Simulation summary

SevenNet-0 (machine-learned potential) predicts that monoclinic YSc₂AlInN₅ [C2/m] has a bulk elastic modulus of 186 GPa.

MEAM (force field) predicts that orthorhombic V₅Ni [Cmmm] has a bulk elastic modulus of 176 GPa.

DFT-PBEsol gives tetragonal TaIrNiZn [I4̄m2] a bulk elastic modulus of 242 GPa.

DFT-PBEsol gives CaLaAgSe3 [P21/m] a bulk elastic modulus of 48 GPa.

DFT-PBEsol predicts that monoclinic Ag₂Ga₂GeO₆ [C2/m] has a bulk elastic modulus of 121 GPa.

MACE-MPA-0 (machine-learned potential) predicts that monoclinic Zr₃NbFe₄P₄ [Pm] has a bulk elastic modulus of 216 GPa.

PET-OMAD-S (machine-learned potential) gives monoclinic Mg₂Cd₄Se₅Te [Cm] a bulk elastic modulus of 47 GPa.

PET-OMat-S (machine-learned potential) gives orthorhombic Mg₂Pd₁₀AlGa₃ [Amm2] a bulk elastic modulus of 129 GPa.

MACE-MPA-0 (machine-learned potential) gives tetragonal TiAgAl₂ [I4̄m2] a bulk elastic modulus of 109 GPa.

PET-OMat-S (machine-learned potential) gives hexagonal TaNb₇N₈ [P6̄m2] a bulk elastic modulus of 327 GPa.

DFT-PBEsol gives orthorhombic Ba₂Sr₃Ca [Amm2] a bulk elastic modulus of 11 GPa.

PET-OMat-S (machine-learned potential) predicts that monoclinic V₂TaNb₂C₅ [C2/m] has a bulk elastic modulus of 271 GPa.